{"compound": "PbCeBr₆", "space_group": "R3̄", "method": "r2SCAN+rVV10 shifted to the HSE06 gap", "index of refraction at 589 nm for light polarized perpendicular to the c-axis": 2.56, "nc(589 nm)": 2.65}
{"compound": "KCaPO₄", "space_group": "Pnma", "method": "r2SCAN shifted to the HSE06 gap", "index of refraction along a at a wavelength of 589 nm": 1.67, "refractive index n along [010] at λ = 589 nm": 1.65, "nc(589 nm)": 1.66}
{"compound": "Y6WO12", "space_group": "R-3", "method": "r2SCAN shifted to the HSE06 gap", "index of refraction at 589 nm for light polarized perpendicular to the c-axis": 2.07, "nc(589 nm)": 2.02}
{"compound": "La₂(CN₂)NCl", "space_group": "Cmmm", "method": "r2SCAN shifted to the HSE06 gap", "index of refraction along a at a wavelength of 589 nm": 2.24, "refractive index n along [010] at λ = 589 nm": 2.30, "nc(589 nm)": 2.18}
{"compound": "SrVF₆", "space_group": "P1̄", "method": "r2SCAN+U shifted to the HSE06 gap", "principal refractive index at 589 nm (35° from b)": 1.60, "refractive index at 589 nm approximately along c*": 1.63, "589 nm refractive index along an indicatrix axis inclined at 44° to a": 1.67}
{"compound": "FeRhTeO₆", "space_group": "P4₂nm", "method": "r2SCAN+U shifted to the HSE06 gap", "index of refraction at 589 nm for light polarized perpendicular to the c-axis": 2.45, "nc(589 nm)": 2.68}
{"compound": "SrCo6O11", "space_group": "P63/mmc", "method": "r2SCAN+U shifted to the HSE06 gap", "index of refraction at 589 nm for light polarized perpendicular to the c-axis": 3.83, "nc(589 nm)": 3.81}
{"compound": "Cs2Y2Te3Se", "space_group": "P3m1", "method": "r2SCAN+rVV10 shifted to the HSE06 gap", "index of refraction at 589 nm for light polarized perpendicular to the c-axis": 2.74, "nc(589 nm)": 2.57}
{"compound": "CdAlSbSe", "space_group": "R3m", "method": "r2SCAN+rVV10 shifted to the HSE06 gap", "index of refraction at 589 nm for light polarized perpendicular to the c-axis": 3.10, "nc(589 nm)": 3.20}
{"compound": "Nd₃CuSiS₇", "space_group": "P6₃", "method": "r2SCAN shifted to the HSE06 gap", "index of refraction at 589 nm for light polarized perpendicular to the c-axis": 2.74, "nc(589 nm)": 2.62}
{"compound": "KZnVCl₆", "space_group": "C2/c", "method": "r2SCAN+U+rVV10 shifted to the HSE06 gap", "refractive index n for 589 nm light polarised at 20° to the c axis": 1.76, "589 nm refractive index along an indicatrix axis inclined at 21° to a": 1.80, "principal refractive index at 589 nm (5° from b)": 1.81}
{"compound": "Ba₃Hf₂O₅S₂", "space_group": "I4/mmm", "method": "r2SCAN shifted to the HSE06 gap", "index of refraction at 589 nm for light polarized perpendicular to the c-axis": 2.19, "nc(589 nm)": 2.23}
{"compound": "UOF4", "space_group": "R3m", "method": "r2SCAN shifted to the HSE06 gap", "index of refraction at 589 nm for light polarized perpendicular to the c-axis": 1.67, "nc(589 nm)": 1.72}
{"compound": "Cm₃Re₂O₁₀", "space_group": "C2/m", "method": "r2SCAN shifted to the HSE06 gap", "589 nm refractive index along an indicatrix axis inclined at 29° to a": 2.26, "principal refractive index at 589 nm (26° from b)": 2.37, "refractive index n for 589 nm light polarised at 42° to the c axis": 2.74}
{"compound": "BaLaBiO₄", "space_group": "Imma", "method": "r2SCAN shifted to the HSE06 gap", "index of refraction along a at a wavelength of 589 nm": 2.21, "refractive index n along [010] at λ = 589 nm": 2.17, "nc(589 nm)": 2.19}
{"compound": "Ba₃CdRuO₆", "space_group": "R3̄c", "method": "r2SCAN shifted to the HSE06 gap", "index of refraction at 589 nm for light polarized perpendicular to the c-axis": 2.38, "nc(589 nm)": 3.73}
{"compound": "CdAt₂", "space_group": "P3̄m1", "method": "r2SCAN+rVV10 shifted to the HSE06 gap", "index of refraction at 589 nm for light polarized perpendicular to the c-axis": 2.75, "nc(589 nm)": 2.74}
{"compound": "RbAcNb₂O₇", "space_group": "P4/mmm", "method": "r2SCAN shifted to the HSE06 gap", "index of refraction at 589 nm for light polarized perpendicular to the c-axis": 2.04, "nc(589 nm)": 2.07}
{"compound": "PdSnS4", "space_group": "C2/m", "method": "r2SCAN+rVV10 shifted to the HSE06 gap", "refractive index n for 589 nm light polarised at 26° to the c axis": 4.52, "refractive index n along [010] at λ = 589 nm": 4.85, "589 nm refractive index along an indicatrix axis inclined at 16° to a": 4.95}
{"compound": "Ag₂AtF·H₂O", "space_group": "P2₁", "method": "r2SCAN shifted to the HSE06 gap + spin-orbit coupling", "n(589 nm, E ⊥ ab)": 2.08, "refractive index n along [010] at λ = 589 nm": 2.44, "index of refraction along a at a wavelength of 589 nm": 2.71}
{"compound": "HgTiO₃ (mercury titanate)", "space_group": "R3̄c", "method": "r2SCAN shifted to the HSE06 gap", "index of refraction at 589 nm for light polarized perpendicular to the c-axis": 2.76, "nc(589 nm)": 2.65}
{"compound": "CsK₃Zn₂H₈", "space_group": "P3̄m1", "method": "r2SCAN shifted to the HSE06 gap", "index of refraction at 589 nm for light polarized perpendicular to the c-axis": 1.69, "nc(589 nm)": 1.73}
{"compound": "LiInTeSe", "space_group": "I2₁2₁2₁", "method": "r2SCAN+rVV10 shifted to the HSE06 gap", "index of refraction along a at a wavelength of 589 nm": 2.77, "refractive index n along [010] at λ = 589 nm": 2.72, "nc(589 nm)": 2.73}
{"compound": "NaIn5Br6", "space_group": "C2/m", "method": "r2SCAN+rVV10 shifted to the HSE06 gap", "589 nm refractive index along an indicatrix axis inclined at 34° to a": 2.77, "refractive index n for 589 nm light polarised at 22° to the c axis": 2.83, "refractive index n along [010] at λ = 589 nm": 3.48}
{"compound": "Na₃LiTcO₅", "space_group": "P1̄", "method": "r2SCAN shifted to the HSE06 gap", "589 nm refractive index along an indicatrix axis inclined at 13° to a": 1.13, "principal refractive index at 589 nm (35° from b)": 2.41, "refractive index n for 589 nm light polarised at 33° to the c axis": 2.71}
{"compound": "PbCl2-type barium fluoride", "measured": "refractive index = 1.518 (at 589 nm, 9-coordinate polymorph), refractive index = 1.518 (9-coordinated Ba, at 589 nm, mean over crystal directions if anisotropic)", "method": "r2SCAN shifted to the HSE06 gap", "index of refraction along a at a wavelength of 589 nm": 1.56, "refractive index n along [010] at λ = 589 nm": 1.56, "nc(589 nm)": 1.57}
{"compound": "SrGdCuTeS2", "space_group": "Cmcm", "method": "r2SCAN+rVV10 shifted to the HSE06 gap", "index of refraction along a at a wavelength of 589 nm": 2.80, "refractive index n along [010] at λ = 589 nm": 2.69, "nc(589 nm)": 2.88}
{"compound": "C₁₀H₈Cl₂N₂O₂", "space_group": "Cc", "method": "r2SCAN+rVV10 shifted to the HSE06 gap", "589 nm refractive index along an indicatrix axis inclined at 47° to a": 1.71, "refractive index n along [010] at λ = 589 nm": 1.83, "refractive index n for 589 nm light polarised at 34° to the c axis": 1.86}
{"compound": "C₈H₁₆N₆NiO₄", "space_group": "P2₁/c", "method": "r2SCAN+rVV10 shifted to the HSE06 gap", "589 nm refractive index along an indicatrix axis inclined at 57° to a": 1.59, "refractive index n along [010] at λ = 589 nm": 1.70, "refractive index n for 589 nm light polarised at 17° to the c axis": 1.72}
{"compound": "LiGd₄CuO₈", "space_group": "Cmmm", "method": "r2SCAN shifted to the HSE06 gap", "index of refraction along a at a wavelength of 589 nm": 2.35, "refractive index n along [010] at λ = 589 nm": 2.02, "nc(589 nm)": 2.35}
{"compound": "Ni₂MnF₆", "space_group": "P3̄1m", "method": "r2SCAN+U shifted to the HSE06 gap", "index of refraction at 589 nm for light polarized perpendicular to the c-axis": 1.57, "nc(589 nm)": 1.55}
{"compound": "RbCuInBr₆", "space_group": "P1", "method": "r2SCAN+rVV10 shifted to the HSE06 gap", "refractive index n for 589 nm light polarised at 8° to the c axis": 2.04, "principal refractive index at 589 nm (36° from b)": 2.27, "589 nm refractive index along an indicatrix axis inclined at 13° to a": 2.63}